DFT-r2SCAN gives an O atom (bonded to 3 In; 2.69 Å from the defect) at an O vacancy with one H 2.6 Å away (charge -1; as H on metal; the missing O was bonded to 4 In; the metals nearest to the vacant site are In at 1.8 Å, In at 2.1 Å, In at 2.3 Å, In at 3.0 Å and In at 3.9 Å) in In₂O₃ (amorphous) (remark: such values missed their lab check; a learned potential made the glass; it may ionize in a larger cell; metals trap two of the electrons, and in HSE06 such forms are almost never as stable as charge +1) a quadrupole coupling C_Q of ¹⁷O of 3.67 MHz and a field-gradient asymmetry η of 0.70. PBEsol (partly with r2SCAN force constants) + T-matrix and Boltzmann transport gives Au in an interstitial position in 2H-AlN ([defect] = 1×10²⁰ cm⁻³, q = +1, ignoring scattering from mobile carriers) (remark: the same calculation in r2SCAN missed its lab check on dopants that give free carriers; the defect's scattering is probably a little low; rough, as an atom is too loosely held to be harmonic) a mean phonon-defect scattering rate (2 THz) of 33 ns⁻¹, a mean phonon-defect scattering rate (3 THz) of 150 ns⁻¹, a mean phonon-defect scattering rate (4 THz) of 140 ns⁻¹, a mean phonon-defect scattering rate (6 THz) of 150 ns⁻¹, a mean phonon-defect scattering rate (8 THz) of 170 ns⁻¹ and a mean phonon-defect scattering rate (12 THz) of 200 ns⁻¹. DLPNO-CCSD(T)/CBS//B3LYP-D4 plus ωB97M-V/SMD solvation gives aqueous Si-O scission with HF₂⁻ as the etching species (SiF₃-OSi(OH)₃ cluster for SiO₂) (1 further explicit water, etchant at 1 mol/L, associative path) (remark: this method missed its lab check; with so few waters the separated reactants lie too high, so the etchant seems too reactive) a Gibbs energy of the reactant complex relative to the separated reactants (25 °C) of 6.6 kJ/mol, a Gibbs energy of the first transition state relative to the separated reactants (Si-F forms, 25 °C) of 10.8 kJ/mol, a Gibbs energy of the first intermediate relative to the separated reactants (adduct, 25 °C) of -26.6 kJ/mol, a Gibbs energy of the second transition state relative to the separated reactants (Si-F forms and H transfer, 25 °C) of 2.7 kJ/mol, a Gibbs energy of the second intermediate relative to the separated reactants (adduct, 25 °C) of -0.7 kJ/mol and a Gibbs energy of the third transition state relative to the separated reactants (H transfer, 25 °C) of 14.7 kJ/mol. DD-r2SCAN predicts that the complex formed by a C substitutional on O and an Y substitutional on Hf in HfZrO₄ (Pc, no. 7) (ordered phase of the alloy, minimum-energy defect configuration at each q) (remark: the pair may not be bound; its two charges lie on unlike sites or axes; not checked against measurements) has a transition level above valence band (-1/-2) of 3.70 eV, a pressure coefficient of the transition level's height above the valence band (-1/-2) of 19 meV/GPa and a pressure coefficient of the transition level's depth below the conduction band (-1/-2) of -6 meV/GPa.